| Formula | Symmetry | Case | Theory | Remark | Result |
|---|---|---|---|---|---|
| gas-phase ion-pair formation e⁻ + SiEtCl2 → SiEtCl⁺ + Cl⁻ + e⁻ | - | - | CCSD(T)//ωB97X-D3(BJ) | not checked against measurements | thermochemical threshold at 0 K 8.24 eV |
| Pd$_3$B | Pnma | after r2SCAN structural relaxation, unit cell with c < a < b | r²SCAN + SOC | - | G/A (ballistic) across (111) 0.558 ×10¹⁵ S/m² |
| 180° ferroelectric domain wall parallel to (010) in the polar orthorhombic (Pca2_1) phase of Hf$_{0.5}$Zr$_{0.5}$O$_2$ | - | with the tetragonal pattern reversed and the polar layers shifted by half a cell, cations ordered in planes that alternate along c, at -3% biaxial strain across the polar axis | LDA on r²SCAN+rVV10 geometries | not checked against measurements | DW energy 221.3 mJ/m²; rigid-wall hopping barrier for one step, O staying in its cation tetrahedron 285.5 mJ/m² |
| a-InGaZnO$_4$ (cooling rate 3 K/ps) | - | O atom (bonded to 1 In and 2 Ga; 2.62 Å from the defect) at an O vacancy holding one H (charge -1; as H on metal; the missing O was bonded to 3 In; nearest metals In at 1.9 Å, In at 1.9 Å, In at 2.0 Å, Zn at 2.9 Å and Ga at 3.5 Å) | DFT-r2SCAN | such values missed their lab check; a learned potential made the glass; metals trap two of the electrons, and in HSE06 such forms are almost never as stable as charge +1; includes a lasting rearrangement of the glass | C_Q (e²qQ/h) of ¹⁷O 5.29 MHz; EFG tensor asymmetry 0.72 |